First-principles data

MnFeRh$_{2}$ in P4/mmm, no. 123 | optB86b-vdW (remark: doubtful: it includes the strain energy of another functional's geometry) | enthalpy of formation -0.04 eV per atom
Gd$_{6}$Ni$_{2}$Ga in Immm, no. 71 | PBE+U | enthalpy of formation -0.29 eV per atom
Ca$_{2}$Hf$_{2}$SiCl$_{5}$ in Immm, no. 71 | GGA-PBE (remark: doubtful: it includes the strain energy of another functional's geometry) | enthalpy of formation -1.51 eV per atom
Tb$_{4}$Fe$_{13}$B$_{4}$ in Cmmm, no. 65 | GGA-PBE | enthalpy of formation -0.01 eV per atom
Li$_{4}$YVO$_{6}$ in C2, no. 5 | LDA (remark: doubtful: it includes the strain energy of another functional's geometry) | enthalpy of formation -2.75 eV per atom
hexagonal FeGe in P6/mmm, spins ferromagnetic | GGA-PBEsol (remark: doubtful: it includes the strain energy of another functional's geometry) | enthalpy of formation -0.18 eV per atom
Ga$_{4}$PAs$_{3}$ in Pmm2, no. 25 | r²SCAN | enthalpy of formation -0.47 eV per atom
YTiAl2O6 in I-42m | MACE-MPA-0+D3(BJ) (machine-learned potential) | enthalpy of formation -3.18 eV per atom
Ag$_{2}$Cu$_{7}$Sn$_{2}$In in P3m1, no. 156 | GGA-PBEsol (remark: doubtful: it includes the strain energy of another functional's geometry) | enthalpy of formation 0.04 eV per atom
ZrSi$_{7}$C$_{8}$ in P3m1, no. 156 | SevenNet-l3i5 (machine-learned potential) | enthalpy of formation -0.16 eV per atom
CsRbMnH$_{6}$ in F$\bar{4}$3m, no. 216 | PET-OMat-S+D3(BJ) (machine-learned potential) | enthalpy of formation -0.14 eV per atom
SnGeO$_{2}$ in P2$_{1}$/m, no. 11 | SCAN (remark: doubtful: it includes the strain energy of another functional's geometry) | enthalpy of formation -1.24 eV per atom
MgHfSi in P6$_{3}$/mmc, no. 194 | r2SCAN+rVV10 (remark: doubtful: it includes the strain energy of another functional's geometry) | enthalpy of formation -0.18 eV per atom
TiVCo$_{2}$Si$_{2}$ in P2$_{1}$/m, no. 11 | PET-OMat-S (machine-learned potential) | enthalpy of formation -0.71 eV per atom
GaAlN$_{2}$ in P3m1, no. 156 | GGA-PBE | enthalpy of formation -0.96 eV per atom
Y3AlN4 in R-3m | LDA | enthalpy of formation -1.83 eV per atom
SrBiCuS3 in Cmcm | LDA (remark: doubtful: it includes the strain energy of another functional's geometry) | enthalpy of formation -1.01 eV per atom
BaSrHf2O6 in Cmmm | LAK (remark: doubtful: it includes the strain energy of another functional's geometry) | enthalpy of formation -3.73 eV per atom
Li4AsCl in R-3m | PET-OMat-S (machine-learned potential) | enthalpy of formation -1.00 eV per atom
InAlSe3 in C2/m | optB88-vdW (remark: doubtful: it includes the strain energy of another functional's geometry) | enthalpy of formation -0.68 eV per atom
Cd$_{3}$Zn$_{3}$S$_{5}$Se in Cm, no. 8 | GGA-PBEsol | enthalpy of formation -0.67 eV per atom
TaRuCo$_{2}$ in P4/mmm, no. 123 | r²SCAN (remark: doubtful: it includes the strain energy of another functional's geometry) | enthalpy of formation -0.10 eV per atom
NiVAsO$_{6}$ in Cc, no. 9 | GGA-PBEsol | enthalpy of formation -1.53 eV per atom
Ga$_{2}$ScN$_{3}$ in P6$_{3}$mc, no. 186 | LDA (remark: doubtful: it includes the strain energy of another functional's geometry) | enthalpy of formation -1.14 eV per atom